{"compound": "LiO3", "space_group": "Imm2", "system": "(100) surface, 8.2 Å film", "method": "DFT (PBEsol)", "mean density of states in a window of roughly ±0.2 eV centred on E_F [states/eV per atom]": 0.400}
{"compound": "HgCdZn3SeTe4", "space_group": "Pm", "method": "DFT (PBEsol)", "cell volume per atom [A^3/atom]": 29.1}
{"compound": "CrTi3HfN4", "space_group": "Cm", "method": "hybrid DFT (HSE06)", "mean density of states in a window of roughly ±0.4 eV centred on E_F [states/eV per atom]": 0.302, "spin polarisation of the electronic states near the Fermi level [%]": -24.54, "maximum site-projected spin moment [Bohr magnetons]": 2.480}
{"compound": "Al3InPAs3", "space_group": "P3m1", "system": "Se at the P position (next to 3 Al and 1 In), on 1 of 6 sublattice sites", "method": "r2SCAN+rVV10", "substitution energy E_sub [eV]": 0.79}
{"compound": "CaPtH4", "space_group": "Immm", "system": "(100) surface, 11.6 Å film", "method": "hybrid DFT (HSE06)", "surface energy γ [J m-2]": 0.53}
{"compound": "ZnCd4Se3S2", "space_group": "C2", "method": "DFT (r2SCAN)", "formation enthalpy [eV atom⁻¹]": -0.79}
{"compound": "Ga2ZnO4 spinel", "system": "Au at the Ga position, x_Au = 25%", "method": "DFT (r2SCAN)", "theoretical widest band gap in the vicinity of the Fermi level [eV]": 1.069, "theoretical energy separation between the highest filled and lowest empty states [eV]": 0.000}
{"compound": "MgCu2O3", "space_group": "Pmmn", "method": "DFT (r2SCAN)", "mean density of states in a window of roughly ±0.4 eV centred on E_F [states/eV per atom]": 0.345}
{"compound": "Zr4Ta2C5", "space_group": "C2/m", "method": "DFT (r2SCAN)", "cell parameter a [angstrom]": 5.711, "lattice constant b [angstrom]": 9.750, "cell parameter along the c axis [angstrom]": 5.691}
{"compound": "wolframite-type VInO4", "system": "P at the O position (2-fold site), x_P = 6.25%", "method": "PBEsol+DMFT", "largest local d moment surviving at long times in the paramagnet [Bohr magnetons]": 1.007, "largest instantaneous d-shell magnetic moment [Bohr magnetons]": 1.651}
{"compound": "SnZn5La2", "space_group": "P21/m", "system": "neutral Zn-on-Sn antisite, 32-atom cell, μ_i = μ_i(pure element)", "method": "MACE-MPA-0 (machine-learned potential)", "E_f [eV]": 1.05}
{"compound": "Pd2Ca5", "space_group": "C2/c", "method": "DFT (r2SCAN)", "shortest interatomic distance [angstrom]": 2.910}